Calculated properties

According to DD-RSH-CAM + a hydrogenic model with r2SCAN's band mass, interstitial B in bixbyite In2O3 (space group Ia-3) (remark: a lower state may be missing; the host's gap may be too wide; this method missed its lab check) has a charge-state transition level (2+/3+) referenced to the VBM of 3.45 eV, a charge-state transition level (2+/3+) under the CBM of 0.23 eV, a charge-state transition level (+/2+) referenced to the VBM of 3.58 eV, a charge-state transition level (+/2+) under the CBM of 0.10 eV, a charge-state transition level (0/+) referenced to the VBM of 3.65 eV and a charge-state transition level (0/+) under the CBM of 0.03 eV. In the lab, Si (Fd-3m) shows a defect level above the valence band of 0.55 eV (for Cd, double acceptor, singly charged level) and a defect level below the conduction band of 0.45 eV (for Cd, double acceptor, doubly charged level). At the r2SCAN with HSE06 band edges level, Cd on Si's site in diamond cubic Si (space group Fd-3m) (remark: a charge may not be stable) shows a charge-state transition level (2-/-) referenced to the VBM of 1.07 eV and a charge-state transition level (2-/-) under the CBM of 0.07 eV. At the r2SCAN+rVV10 + SOC level, P on S's site beside a vacancy of S in the same plane in free-standing monolayer 2H-MoS2 (remark: such values missed their lab check) shows a charge-state transition level (0/+) referenced to the VBM of -0.27 eV, a charge-state transition level (0/+) under the CBM of 2.00 eV, a charge-state transition energy E(+1/0) on the absolute vacuum scale of -6.40 eV, a charge-state transition level (-/0) referenced to the VBM of 0.63 eV, a charge-state transition level (-/0) under the CBM of 1.10 eV and a charge-state transition energy E(0/-1) on the absolute vacuum scale of -5.49 eV. According to DFT-HSE06, substitutional Ir in cubic diamond (carbon) (lowest formation energy configuration for each q) has a charge-state transition level (0/+) referenced to the VBM of 3.14 eV, a ∂(ε(+1/0) − E_VBM)/∂P of 3 meV/GPa and a ∂(E_CBM − ε(+1/0))/∂P of 2 meV/GPa.